First-principles data

According to r2SCAN, an interstitial H atom adjacent to an O monovacancy (H_i–V_O) in alpha-quartz germanium dioxide (charge -1, C2 symmetry, local vibrational mode: the 4th highest of 4, in a phonon gap) (remark: its lab check passed, but had no case like this; the structure may be metastable in r2SCAN) has a harmonic frequency of 399 cm⁻¹ and an ω_harm (¹⁶O→¹⁸O, one O at 0.97 Å from defect H) of 391 cm⁻¹.
According to rev-vdW-DF2, the band of the rock of CH3 bonded to N (mixed with the antisymmetric N-C stretch of CH3 bonded to N; torsion of OH bonded to Si; the 2nd highest in wavenumber of 3 such; 8 modes per cell) at the reacting site after the step Zr-O-H* + Hf(NMe2)4 → Zr-O-Hf(NMe2)3* + HNMe2 (earlier: ZrCl4 binds at O-H and loses Cl as HCl, then H2O replaces the grafted group's Cl with OH, releasing HCl (three times)) on α-cristobalite SiO2(101) with 4.9 single silanols per nm² (1.6 nm² cell) (remark: such values missed their lab check in r2SCAN+rVV10; the product may have lower forms) has a harmonic vibrational frequency (intensity-weighted average) of 1101 cm⁻¹.
At the PBEsol at r2SCAN's lattice level, S on Si's site in 4H-SiC (P63mc) (4H polytype, charge +2, C3v symmetry, local vibrational mode: the 2nd highest of 3, mostly of atoms other than the defect's S, 2-fold degenerate, in a phonon gap) (remark: its lab check passed, but had no case like this) shows a harmonic frequency of 693 cm⁻¹.
At the r2SCAN level, Fe on Ga's site next to Li on Ga's site in wurtzite GaN (P63mc) (charge -2, Cs symmetry, local vibrational mode: the 2nd highest of 9, mostly of atoms other than the defect's Li) (remark: may lie within the host's longitudinal optical band) shows a harmonic frequency of 750 cm⁻¹.
At the rev-vdW-DF2 level, the band of the Ga-O stretch of OH bonded to Ga (mixed with the antisymmetric Ga-O stretch of OH bonded to two Ga; the 3rd highest in wavenumber of 3 such; 2 modes per cell) on (010) facet of beta-phase Ga2O3 hydroxylated to 5.8 terminal and 5.8 bridging OH sites per nm² (1.4 nm² cell) (remark: such values missed their lab check in r2SCAN+rVV10) shows a harmonic vibrational frequency (intensity-weighted average) of 471 cm⁻¹.
At the r2SCAN level, an interstitial H atom adjacent to an O monovacancy (H_i–V_O) in zircon-type ZrSiO4 (charge +1, Cs symmetry, local vibrational mode: the 2nd highest of 2, a bend or wag of H across its bond to Si, in a phonon gap) (remark: its lab check passed, but had no case like this; the H fills the vacancy) shows a harmonic frequency of 782 cm⁻¹.
At the r2SCAN+rVV10 level, the band of the Si-Si stretch of SiH2 bonded to C and Si (mixed with the motion of the slab's own bonds; one mode per cell) at the reacting site after the step SiH3CH3(g) → SiH2CH3* + H* (at the two atoms of one dimer (bare Si and bare Si)) on clean Si0.5Ge0.5(001)-2×1 (2.5 nm² cell) (remark: the product may have lower forms) shows a harmonic vibrational frequency of 465 cm⁻¹.
At the rev-vdW-DF2 level, the band of the Hf-O stretch of O bonded to Hf and two Zr (mixed with the skeletal bend at Zr bonded to seven O; one mode per cell) at the reacting site before the step HfCl3* → HfCl2* + Cl* (earlier: HfCl4 dissociates at its bond to Cl) on pristine m-ZrO2(-111) surface (1.3 nm² cell) (remark: such values missed their lab check in r2SCAN+rVV10) shows a harmonic vibrational frequency of 659 cm⁻¹.
According to RPBE at r2SCAN's lattice, an interstitial H atom adjacent to a Ge-on-Y substitution (H_i–Ge_Y) in cubic yttrium oxide (Ia-3) (charge +2, C1 symmetry, local vibrational mode: the 3rd highest of 3 found about its light atoms, a bend or wag of H across its bond to O) has a harmonic frequency of 888 cm⁻¹.
According to rev-vdW-DF2, the band of the Sn-H stretch of SnH bonded to three Si (one mode per cell) at the reacting site before the step H* + H* → H2(g) (at the two atoms of one dimer (Si-H and Sn-H)) on 2×1 Si(001) surface (clean except at the reaction site) (2.4 nm² cell) has a harmonic vibrational frequency of 1789 cm⁻¹.
According to PBEsol at r2SCAN's lattice, a Si-on-Al substitution adjacent to a Li-on-Al substitution (Si_Al–Li_Al) in aluminum nitride (charge -1, C1 symmetry, local vibrational mode: the only one, mainly a stretch of N-Si) (remark: may lie within the host's longitudinal optical band) has a harmonic frequency of 916 cm⁻¹.
At the rev-vdW-DF2 level, the band of the antisymmetric Mo-C stretch of C bonded to three Mo, O and W (the highest in wavenumber of 3 such; one mode per cell) at the reacting site after the step W(CO)6 → W(CO)5* + CO* on pristine Mo(110) (1.1 nm² cell) (remark: such values missed their lab check in r2SCAN+rVV10; the product may have lower forms) shows a harmonic vibrational frequency of 456 cm⁻¹.